{"compound": "ZrNi4Au", "space_group": "F-43m, No. 216", "method": "DFT (r2SCAN)", "reflectance dip wavelength [nm]": 440, "dip reflectance [%]": 45}
{"compound": "Zr2GeAs3", "space_group": "P-4m2, No. 115", "method": "DFT (r2SCAN)", "reflectance dip wavelength [nm]": 620, "dip reflectance [%]": 45}
{"compound": "Y2RhGe", "space_group": "P21/m, No. 11", "method": "DFT (r2SCAN)", "reflectance dip wavelength [nm]": 440, "dip reflectance [%]": 40}
{"compound": "Ca3Ni2Zn2P4", "space_group": "P-3m1, No. 164", "method": "DFT (r2SCAN)", "reflectance dip wavelength [nm]": 620, "dip reflectance [%]": 26}
{"compound": "Ca2RhPtZn", "space_group": "Imm2, No. 44", "method": "DFT (r2SCAN)", "reflectance dip wavelength [nm]": 440, "dip reflectance [%]": 43}
{"compound": "Sc5Pt4In", "space_group": "P4/mmm, No. 123", "method": "DFT (r2SCAN)", "reflectance dip wavelength [nm]": 440, "dip reflectance [%]": 28}
{"compound": "LaNiGa6", "space_group": "P4/mmm", "method": "DFT (r2SCAN)", "reflectance dip wavelength [nm]": 670, "dip reflectance [%]": 54}
{"compound": "AgAu5Zn2", "space_group": "Pbam, No. 55", "method": "DFT (r2SCAN)", "reflectance dip wavelength [nm]": 480, "dip reflectance [%]": 49}
{"compound": "TiIr2", "space_group": "C2/m, No. 12", "method": "DFT (r2SCAN)", "reflectance dip wavelength [nm]": 660, "dip reflectance [%]": 57}
{"compound": "La3RhAl3Si2", "space_group": "P-62m, No. 189", "method": "DFT (r2SCAN)", "reflectance dip wavelength [nm]": 430, "dip reflectance [%]": 50}
{"compound": "Ba3Bi2O", "space_group": "Cmcm, No. 63", "method": "r²SCAN+rVV10", "reflectance dip wavelength [nm]": 560, "dip reflectance [%]": 25}
{"compound": "Y3Mg3N", "space_group": "Fd-3m, No. 227", "method": "DFT (r2SCAN)", "reflectance dip wavelength [nm]": 510, "dip reflectance [%]": 43}
{"compound": "BaAg2BiP", "space_group": "P4/nmm", "method": "r²SCAN+rVV10", "reflectance dip wavelength [nm]": 660, "dip reflectance [%]": 31}
{"compound": "Ca2IrCuAl4", "space_group": "Amm2, No. 38", "method": "DFT (r2SCAN)", "reflectance dip wavelength [nm]": 500, "dip reflectance [%]": 44}
{"compound": "Sc4RhPd2Au", "space_group": "R-3m, No. 166", "method": "DFT (r2SCAN)", "reflectance dip wavelength [nm]": 450, "dip reflectance [%]": 23}
{"compound": "FeCoNiAl", "space_group": "F-43m, No. 216", "method": "DFT (r2SCAN)", "reflectance dip wavelength [nm]": 530, "dip reflectance [%]": 47}
{"compound": "SrMgSb2", "space_group": "Pnma, No. 62", "method": "r²SCAN+rVV10", "reflectance dip wavelength [nm]": 490, "dip reflectance [%]": 32}
{"compound": "TiNi3Pt4", "space_group": "I4/mmm, No. 139", "method": "DFT (r2SCAN)", "reflectance dip wavelength [nm]": 540, "dip reflectance [%]": 61}
{"compound": "La6Ge3TeS2", "space_group": "C2/m, No. 12", "method": "r²SCAN+rVV10", "reflectance dip wavelength [nm]": 550, "dip reflectance [%]": 30}
{"compound": "Mg3Ag12Ga", "space_group": "P4/mmm, No. 123", "method": "DFT (r2SCAN)", "reflectance dip wavelength [nm]": 450, "dip reflectance [%]": 53}
{"compound": "NaCu6Se4", "space_group": "R-3m, No. 166", "method": "DFT (r2SCAN)", "reflectance dip wavelength [nm]": 450, "dip reflectance [%]": 21}
{"compound": "LaMgPd2Ga", "space_group": "I-4m2, No. 119", "method": "DFT (r2SCAN)", "reflectance dip wavelength [nm]": 460, "dip reflectance [%]": 41}
{"compound": "Ba3PtAg", "space_group": "Cmmm, No. 65", "method": "DFT (r2SCAN)", "reflectance dip wavelength [nm]": 440, "dip reflectance [%]": 23}
{"compound": "Sr3AgN", "space_group": "Pm-3m", "method": "r²SCAN+rVV10", "reflectance dip wavelength [nm]": 660, "dip reflectance [%]": 17}